R3m-phase InGaZnO4 doped on the Zn site at Sb/(Sb + Zn) = 11.1 at.% (1.4×10²¹ Sb atoms/cm³), crystal with Ga and Zn in separate layers, periodic array of neutral dopants, at the undoped r2SCAN lattice, no spin-orbit coupling; TASK on r²SCAN geometries (remark: not checked against measurements); change in energy on doping of the lowest level arising from the conduction band edge splitting -1.647 eV; spectral weight of the lowest level of the split conduction band edge 28 %; E(2nd-lowest split CBM level, doped) − E_CBM(undoped) 0.349 eV; spectral weight of the second-lowest CBM-derived level 70 %
Ru(0001) (clean), band of the Mo-Cl stretch of Cl bonded to Mo and Ru (mixed with the Ru-Cl stretch of Cl bonded to Mo and Ru; one mode per cell) at the reacting site after the step MoO2Cl2 → MoOCl2* + O*, 1.0 nm² cell; rev-vdW-DF2 (remark: not checked against measurements; the product may have lower forms); infrared intensity I⊥ (per cell, field perpendicular to the surface plane) 2.2 km/mol
F-doped silicon oxide (SiOF) with 7 at.% F (amorphous Si36F8O68 model), reaction Si-F + H2 → Si-H + HF of one molecule with one Si-F bond, at one 1.58 Å bond picked as typical, with the attacked Si bonded to F at 1.58, O at 1.60, O at 1.61 and O at 1.61 Å, and the leaving F to 1 Si; r²SCAN+rVV10 (remark: barely checked against measurements; the glass is a bond-switching model; probably about 0.2 eV too low, to judge by coupled cluster on molecules); transition-state energy relative to the gas-phase molecule and pristine glass 2.57 eV; activation energy relative to the molecule's lowest-energy state next to the bond 2.68 eV
In in place of one Si atom in the top plane of the Si-terminated MnP-type RhSi(011) surface, axes b < a < c; rev-vdW-DF2 (remark: this method missed its lab check on pure metals); ΔE_sub (In from InH3(g) − 3/2 H2(g), Si to Si(s)) -1.64 eV; E_segr from a like site at 4.2 Å depth to this site (negative if exothermic) -1.58 eV
corundum (alumina), Mo(i), in its lowest form at each charge; DFT (r2SCAN) (remark: not checked against measurements); (+2/+1) defect level above the top of the valence band 4.37 eV; dε(+2/+1)/dP, referenced to the VBM -9 meV/GPa; pressure coefficient of EC − ε(+2/+1) 59 meV/GPa
Al13Os4 (space group C2/m, no. 12), r2SCAN structure, axes b < c < a; r²SCAN + Boltzmann transport with a constant mean free path (remark: this method missed its lab check; so anisotropic that a polycrystal's value can lie far from the mean); orientation-averaged normal Hall coefficient at 295 K (low field, negative for n-type conduction) 8.65 ×10⁻¹⁰ m³/C
amorphous SiO2 with 4.1 OH per 100 Å² of surface, reaction O-H* + Ru(acac)3 → O-Ru(acac)2* + Hacac (Ru(acac)3 = tris(acetylacetonato)ruthenium) at a full inhibitor layer of bis(dimethylamino)dimethylsilane (bound by SiMe2(NMe2)2 + H* → SiC4H12N* + C2H7N; 2.1 per nm²), less one molecule per cell,, 1.45 nm² cell, gas at 10 Pa; transition-state theory on rev-vdW-DF2//r²SCAN+rVV10 (remark: not checked against measurements; one patch of a glass that a learned potential made; the reference layer relaxed to a lower form; the slab has a lower form; with estimated vibrations); log10 of net reaction events per site per second at 150 °C, disregarding competing reactions -9.3; log10 of net reaction events per site per second at 250 °C, disregarding competing reactions -8.1; log10 of net reaction events per site per second at 350 °C, disregarding competing reactions -7.5
polar orthorhombic (Pca21) Hf0.5Zr0.5O2 with Be on 3.12% of the cation sites and compensating vacancies on 1.56% of the O sites, stress-free, one quasi-random Zr16Hf15BeO63 cell, lowest unconstrained path found for polarization reversal in 32 formula units; DFT (LDA) (remark: not checked against measurements); polarisation switching barrier 25.0 meV per formula unit
H_i defect in amorphous In-Ga oxide, cation ratio In:Ga = 1:2, 180-atom sample no. 2; hybrid DFT (HSE06) (remark: a learned potential made the glass; the activation energy is too high, to judge by measurements); long-range diffusion barrier relative to the most stable site, q = +1 1.34 eV
gaseous MgH(iPr)⁻, doublet, anion of: hydrido(isopropyl)magnesium; ωB97X-D3(BJ); q_Hirshfeld(Mg) -0.13 e; Hirshfeld charge on the terminal H atom bonded to the central Mg -0.32 e; Hirshfeld charge q(iPr) -0.55 e; Hirshfeld atomic spin population of magnesium 0.82; Hirshfeld ρs of the terminal H at the central Mg 0.05; Hirshfeld spin population on the isopropyl ligand 0.13
β-silicon carbide, Cl(C), charge +3, no free-carrier scattering, 1e20 defects/cm³; HSE06 (partly with r²SCAN force constants) + T-matrix and Boltzmann transport (remark: the same calculation in r2SCAN missed its lab check on dopants that give free carriers; the defect's scattering is probably a little low; may not be converged in the phonon mesh; from a small supercell, whose images affect the defect strongly); κL at 200 K 410 W/(m K); κL at 400 K 202 W/(m K); κL at 600 K 140 W/(m K)
the reaction CoH(PF3)4(g) + AlI3(g) → CoAl(s) + 4 PF3(g) + 1/2 H2(g) + 3/2 I2(g); rev-vdW-DF2 (remark: this method missed its lab check, putting depositions too far uphill); ΔE_elec of reaction 3.62 eV; thermodynamic driving force as ΔG of reaction at 200 °C, each gas at 1 bar 0.53 eV; thermodynamic driving force as ΔG of reaction at 300 °C, each gas at 1 bar -0.05 eV; thermodynamic driving force as ΔG of reaction at 400 °C, each gas at 1 bar -0.62 eV